crystal, system, theory, remark, result
SiH3SiH2 adsorbed on Co/Si-terminated CoSi(100) precovered with 1.3 iPr-amd per nm², "1.56 nm² cell, iPr-amd: N,N'-diisopropylacetamidinate", rev-vdW-DF2, -, net Bader charge on the adsorbate -0.06 e; work function change on adsorption 0.11 eV; highest harmonic wavenumber of the adsorbate 2053 cm-1
atomic H adsorbed on Al/Ni-terminated NiAl(110) precovered with 1.2 iPr-dad per nm², "1.64 nm² cell, iPr-dad: 1,4-diisopropyl-1,4-diazabutadiene", RPBE//rev-vdW-DF2, the same calculation in rev-vdW-DF2 missed its lab check on clean surfaces; the clean surface's cell may differ in width, change in adsorption energy from the clean surface (positive if weaker) 0.01 eV
Ir at the bcc Mo Σ13 (510)[001] symmetric tilt boundary, one solute atom per 0.76 nm², GGA-PBEsol, only its sign in r2SCAN was checked against measurements, Rice-Wang change in the work of separation per solute atom (negative if embrittling) (solute left where the cleavage finds it) -0.35 eV
Ge-Ge cleavage by OH⁻(aq) in SiGe modeled as the Ge(SiH3)2(OH)-GeH3 cluster, "3 further explicit waters, etchant at 1 mol/L, associative path", ωB97M-V/SMD//B3LYP-D4, this method missed its lab check, "Gibbs energy of the second transition state relative to the separated reactants (Ge-Ge breaks, 25 °C) 64.1 kJ/mol"
reaction Ir(EtCp)(chd)(g) + 1/12 CH3OH(g) → Ir(s) + 13/6 chd(g) + 1/12 CO(g), "chd: 1,3-cyclohexadiene", r²SCAN+rVV10//rev-vdW-DF2, "this method missed its lab check, putting depositions too far uphill", electronic reaction energy 0.28 eV; reaction free energy with each gas at 1 bar (200 °C) -0.72 eV; reaction free energy with each gas at 1 bar (300 °C) -0.91 eV; reaction free energy with each gas at 1 bar (400 °C) -1.10 eV
monoclinic HfO2, "H(i)–Ta(Hf) complex, charge -1, spin 1/2, about C1 symmetry, nucleus: H with 1 Ta at 1.79 Å and 1 Hf at 2.18 Å, part of the defect, 1.79 Å from the atom with the most spin", HSE, -, isotropic ¹H hyperfine coupling a -24.2 MHz; axial ¹H hyperfine coupling b (A∥ = a + 2b) 7.45 MHz; net spin on the atom (in its Voronoi cell) 0.004 electrons; net s spin on the atom (in its PAW sphere) -0.006 electrons
amorphous Ga-Zn oxide (Ga:Zn = 5:1), "O atom (bonded to 3 Ga; 2.71 Å from the defect) at an O vacancy holding two H (charge 0; as two H on metals; the missing O was bonded to 3 Ga; nearest metals Ga at 1.7 Å, Ga at 1.9 Å, Ga at 2.0 Å, Ga at 3.2 Å and Zn at 3.2 Å)", r²SCAN, such values missed their lab check; a learned potential made the glass; includes a lasting rearrangement of the glass, quadrupole coupling C_Q of ¹⁷O 5.61 MHz; field-gradient asymmetry η 0.20
a-InGaZnO4 model prepared by cooling at 270 K/ps, "O atom (of a hydroxyl; neighbours Ga at 1.92 Å (which has 4 O), Zn at 2.17 Å (4 O), In at 2.19 Å (6 O); H at 0.989 Å; 0.99 Å from the defect) at interstitial H (charge +1; as a hydroxyl; nearest metals Ga at 2.4 Å, Zn at 2.6 Å, Ga at 2.6 Å, In at 2.7 Å and In at 2.7 Å)", r²SCAN with half a core hole, such values missed their lab check; a learned potential made the glass, shift of the onset of the O K-edge absorption (relative to the same atom without the defect) 2.36 eV; shift of the centroid of the O K-edge absorption (relative to the same atom without the defect) 1.43 eV